DFT results

[PBEsol] nickel dibromide (NiBr2), 2D form: average in-plane Young's modulus of the sheet = 48.66 N/m, maximum atom-resolved spin moment = 1.374 Bohr magnetons
[PBE] MoSSe, 2D form: average in-plane Young's modulus of the sheet = 112.3 N/m
[PET-MAD-S 1.6 (machine-learned potential)] zirconium oxide (ZrO2), 2D form: average in-plane Young's modulus of the sheet = 155.2 N/m
[LDA] SnZnBr6, 2D form: average in-plane Young's modulus of the sheet = 23.43 N/m
[PBE] mercury(II) iodide (HgI2), 2D form (remark: doubtful: the cell is unstable against strain in DFT): average in-plane Young's modulus of the sheet = 15.90 N/m
[optB88-vdW] lead sulphide (PbS), 2D form: average in-plane Young's modulus of the sheet = 49.62 N/m
[LDA] hafnium nitride bromide (HfNBr), 2D form: average in-plane Young's modulus of the sheet = 152.4 N/m
[GFN1-xTB (tight binding)] ordered WS0.5Se1.5, 2D form: average in-plane Young's modulus of the sheet = 108.6 N/m
[GFN1-xTB (tight binding)] platinum(IV) selenide (PtSe2), 2D form: average in-plane Young's modulus of the sheet = 46.31 N/m
[LDA] PbBr2, sheet: average in-plane Young's modulus of the sheet = 14.18 N/m
[PBE] tin(IV) sulfide (SnS2), 2D form: average in-plane Young's modulus of the sheet = 65.84 N/m
[MACE-MPA-0+D3(BJ) (machine-learned potential)] zinc dichloride (ZnCl2), 2D form: average in-plane Young's modulus of the sheet = 19.65 N/m
[PW91] ordered GaSe0.5S0.5, 2D form: average in-plane Young's modulus of the sheet = 71.07 N/m
[revPBE] tungsten telluride (WTe2), 2D form: average in-plane Young's modulus of the sheet = 83.21 N/m
[PBE] calcia (CaO), 2D form: average in-plane Young's modulus of the sheet = 120.7 N/m
[PBE+D3] gallium monosulfide (GaS), 2D form: average in-plane Young's modulus of the sheet = 78.00 N/m
[WC] boron monoarsenide (BAs), 2D form: average in-plane Young's modulus of the sheet = 111.5 N/m
[PBEsol] cuprous chloride (CuCl), 2D form: average in-plane Young's modulus of the sheet = 22.03 N/m
[PET-OMat-S (machine-learned potential)] SnS, sheet: average in-plane Young's modulus of the sheet = 45.02 N/m
[PBEsol] elemental antimony (Sb), 2D form: average in-plane Young's modulus of the sheet = 39.89 N/m
[PET-OMAD-S (machine-learned potential)] cadmium(II) iodide (CdI2), 2D form: average in-plane Young's modulus of the sheet = 21.50 N/m
[PBEsol] GeSSe, 2D form: average in-plane Young's modulus of the sheet = 49.11 N/m
[MACE-MPA-0 (machine-learned potential)] ordered CdS0.5Se0.5, 2D form: average in-plane Young's modulus of the sheet = 50.92 N/m
[PBE] zinc gallium sulfide (ZnGa2S4), 2D form: average in-plane Young's modulus of the sheet = 110.4 N/m
[PBE] Bi2SeTe2, 2D form: average in-plane Young's modulus of the sheet = 55.45 N/m
[PBEsol] zirconium(IV) telluride (ZrTe2), 2D form: average in-plane Young's modulus of the sheet = 50.19 N/m
[PET-OMAD-S (machine-learned potential)] lead(II) selenide (PbSe), 2D form: average in-plane Young's modulus of the sheet = 44.12 N/m
[PBE+D4] Sb2S3, sheet: average in-plane Young's modulus of the sheet = 74.21 N/m
[PBEsol] WSSe, 2D form: average in-plane Young's modulus of the sheet = 137.0 N/m
[PBE] hafnium disulphide (HfS2), 2D form: average in-plane Young's modulus of the sheet = 77.44 N/m
[PBE] Si, sheet: average in-plane Young's modulus of the sheet = 69.81 N/m
[RPBE] stannous oxide (SnO), 2D form: average in-plane Young's modulus of the sheet = 50.67 N/m